HSE06 run on zinc-blende SiGe (F-43m), Sn on Ge's site next to interstitial H, an ordered alloy, charge 0, spin 1/2, about C3v symmetry, nucleus: H with 1 Si at 1.56 Å, part of the defect, 4.41 Å from the atom with the most spin (remark: this charge is never the stable one; sensitive to the k-mesh; rough, as it's sensitive to the k-mesh) finished: ¹H A-tensor principal component of least magnitude = 126 MHz, middle principal ¹H HFC value by magnitude = 126 MHz, largest-magnitude eigenvalue of A(¹H) = 127 MHz
HSE06 run on zincblende GaAs, arsenic antisite on the gallium site adjacent to the hydrogen interstitial (As_Ga–H_i), charge 0, spin 1/2, about C3v symmetry, nucleus: H with 1 As at 1.56 Å, part of the defect, 2.83 Å from the atom with the most spin (remark: this charge is never the stable one) finished: ¹H A-tensor principal component of least magnitude = -7.15 MHz, middle principal ¹H HFC value by magnitude = -9.16 MHz, largest-magnitude eigenvalue of A(¹H) = -9.16 MHz
HSE06 run on zircon (ZrSiO4), hydrogen interstitial adjacent to the hydrogen interstitial (H_i–H_i), charge -1, spin 1/2, about C1 symmetry, nucleus: H with 1 H at 0.74 Å and 2 Zr at 2.31 to 2.46 Å, part of the defect, 2.31 Å from the atom with the most spin (remark: this charge is never the stable one) finished: ¹H A-tensor principal component of least magnitude = 10.3 MHz, middle principal ¹H HFC value by magnitude = -18.2 MHz, largest-magnitude eigenvalue of A(¹H) = -22.4 MHz
HSE06 run on hexagonal GeO2, fluorine at the oxygen position adjacent to the hydrogen interstitial (F_O–H_i), charge +1, spin 1/2, about C1 symmetry, nucleus: H with 1 O at 0.99 Å, part of the defect, 2.47 Å from the atom with the most spin (remark: this charge is never the stable one) finished: ¹H A-tensor principal component of least magnitude = 1.20 MHz, middle principal ¹H HFC value by magnitude = 8.33 MHz, largest-magnitude eigenvalue of A(¹H) = 17.8 MHz